Simulation summary

TaTlCsCl6 [P3m1, trigonal], ε_biax = -1.5% in the (0001) plane; r²SCAN; atomic volume 28.5 Å³/atom
Al8Pt2Rh3Ir3 [Fmm2, orthorhombic], ordered, space group Fmm2, 43% unlike pairs; rev-vdW-DF2 (remark: doubtful: it includes the strain energy of another functional's geometry); formation enthalpy -0.94 eV/atom
Mg2Pt4B [Cmmm]; HSE06 (remark: doubtful: it includes the strain energy of another functional's geometry); formation enthalpy -0.74 eV/atom
RuSb4 [C222_1, orthorhombic]; HSE12s+SOC; atomic volume 24.9 Å³/atom
Ag3PdSr4 [R-3m, rhombohedral]; r²SCAN; atomic volume 28.5 Å³/atom
Cu2HgSiSTe3 [Cm]; GGA-PBEsol (remark: without LO-TO splitting); highest-frequency Γ mode without LO–TO splitting 439 cm⁻¹
ScSb3Se4Te2 [Cm, monoclinic], -2% axial strain in the [010] direction; r²SCAN+rVV10; conduction-band effective mass 0.31 m_0
MnSiN2 [R-3m], on the lattice of MnCN2; PBEsol+DMFT; maximum PM-phase persistent d-shell moment 3.458 μB; largest instantaneous d-electron local moment 3.661 μB
C4H9Cl2F3O3PSSb [P2_1/c, monoclinic]; r²SCAN+D3(BJ)-ATM (remark: doubtful: the cell isn't fully relaxed); calculated lowest direct bandgap 4.505 eV
In2Lu [P6/mmm, hexagonal]; HSE06; near-Fermi-level density of states (DOS, window half-width ≈ 0.4 eV) 0.320 states/eV per atom
Sn6AuAg2Ni3Pd3 [R3, rhombohedral], ε_biax = +2% in the (10-10) plane; GGA-PBEsol; atomic volume 18.1 Å³/atom
NbNiSi3 [Cmmm], +1.6% uniaxial strain along [001], other dimensions held; HSE06; near-Fermi-level density of states (DOS, window half-width ≈ 0.2 eV) 0.404 states/eV per atom; strain energy 2.996 meV per atom; uniaxial normal stress (compression negative) 4.231 GPa
Al3In2N3P2 [R3m, rhombohedral]; r²SCAN; theoretical density 4.315 g/cm3; mean nearest-neighbour distance 2.068 Å; lattice constant a 3.515 Å; unit-cell parameter c 44.72 Å; average first-shell bond length around the In site 2.161 Å
A15 AuZr3, (111) biaxial strain, ε_∥ = +3%, ε_⊥ = 0; EAM (force field); strain energy 25.12 meV per atom; mean in-plane stress (negative in compression) 5.291 GPa
Hf6CN2 [P-31m, trigonal]; r²SCAN-L; near-Fermi-level density of states (DOS, window half-width ≈ 0.2 eV) 0.806 states/eV per atom
MgZn3SeTe3 [P3m1]; M06-SX; calculated bandgap energy 1.73 eV
ZnAsP [I212121]; DD-PBE0; calculated bandgap energy 0.88 eV
magnesium indium sulfide [P6_3mc, hexagonal], -0.5% axial strain in the [1-100] direction; HSE06@PBE; calculated lowest direct bandgap 1.578 eV
CdGa4Bi4Se [R3m]; GGA-PBEsol; formation enthalpy -0.06 eV/atom
NbNi3Si2 [C2/m]; r²SCAN; near-Fermi-level density of states (DOS, window half-width ≈ 0.4 eV) 0.610 states/eV per atom
NbFePb2O6 [Fm-3m, cubic], +0.8% axial strain in the [110] direction; PBEsol+DMFT (remark: not the ground state); maximum PM-phase persistent d-shell moment 4.680 μB; largest instantaneous d-electron local moment 4.710 μB
BiAs2GaSe2Te4 [Pm, monoclinic]; r²SCAN+rVV10 (remark: doubtful: the gap is so narrow that the bands may be crossed or inverted); calculated bandgap energy 0.05 eV
Sn2Te5 [C2/m, monoclinic]; HLE17; conduction-band effective mass 0.26 m_0
FeCoO4 [Imm2]; HSE06; net spin moment 0.17 μB per atom